Simulation summary

second intermediate in the aqueous cleavage of the Ge-H bond of GeF3-H by HF2⁻, 3 further explicit waters, etchant at 1 mol/L, associative path; at this point: adduct; ωB97M-V/SMD//B3LYP-D4; Ge–H(leaving group) Wiberg bond index: 0.83; IAO net charge q(Ge) of the central atom: 1.60 e; charge of the departing H atom in the intrinsic atomic orbital basis: -0.20 e
Ge(SiH3)F2–H species in the aqueous phase, pre-attack state, target bond denoted by the dash; ωB97M-V/SMD//B3LYP-D4; Ge–H(leaving group) Wiberg bond index: 0.91; IAO net charge q(Ge) of the central atom: 1.15 e; charge of the departing H atom in the intrinsic atomic orbital basis: -0.08 e; E(HOMO): -10.631 eV; ε_LUMO (orbital may be diffuse): 1.048 eV
transition state in the aqueous cleavage of the Ge-H bond of Ge(GeH3)3-H (a cluster model of germanium) by F⁻, 3 further explicit waters, etchant at 1 mol/L, direct path with no adduct; at this point: Ge-F forms, Ge-H breaks and H transfer; ωB97M-V/SMD//B3LYP-D4; Ge–H(leaving group) Wiberg bond index: 0.20; IAO net charge q(Ge) of the central atom: 0.41 e; charge of the departing H atom in the intrinsic atomic orbital basis: -0.25 e; WBI(Ge–F, forming): 0.44
the first transition state in the aqueous oxidation of the Ge-H bond of Ge(GeH3)(OH)2-H (a cluster model of germanium) by HO2⁻, 3 further explicit waters, etchant at 1 mol/L, multistep oxidation; at this point: Ge-O forms and H transfer; ωB97M-V/SMD//B3LYP-D4; Ge–H(leaving group) Wiberg bond index: 0.89; IAO net charge q(Ge) of the central atom: 1.03 e; charge of the departing H atom in the intrinsic atomic orbital basis: -0.12 e; WBI(Ge–O, forming): 0.11